DFT results

InAl2N3 (P3m1), +1.5% biaxial strain in the (10-10) plane / PBEsol / lowest optical phonon frequency at Γ (imaginary shown as negative) 60.25 cm⁻¹
CsZnTlF4 (I4mm), +3% uniaxial strain along [001] / LDA / calculated band-gap energy 3.9 eV
Au2AgPd2Sn (#115) / PBEsol / lowest optical phonon frequency at Γ (imaginary shown as negative) 63.03 cm⁻¹
CrAlS3 (#36) / rVV10 / VRH shear modulus G 23.77 GPa / Young's modulus (Voigt–Reuss–Hill average) 61.02 GPa / maximum atom-resolved spin moment 2.797 μB / ν (Hill average) 0.283
Ga4PAs2Sb (I-4) / GFN1-xTB (tight binding) / elastic stiffness constant C44 37.58 GPa / ν (Hill average) 0.287 / Vickers hardness (empirical model) 4.448 GPa / isotropic aggregate VP 4.499 km s⁻¹ / polycrystalline shear wave velocity 2.457 km s⁻¹ / θD from elastic constants 280.0 K
MoS2 (molybdenum disulphide) (#136) / r²SCAN / crystallographic density Dx 4.795 g/cm^3 / mean nearest-neighbour distance 2.381 angstrom / unit cell dimension a 5.839 angstrom / c-axis length 3.251 angstrom / ⟨d⟩ from the S site to its 3 NNs 2.385 angstrom [measured: MoS2 (molybdenite, P63/mmc): density 5.06 g/cm³]
TlHF2 (#166), [0001] axis strained uniaxially by -0.5% / PBEsol / static dielectric constant 14
Au3GaBi2 (#139), fixed Au3SnBi2 cell / r²SCAN (remark: without LO-TO splitting) / top zone-centre optical mode 156 cm⁻¹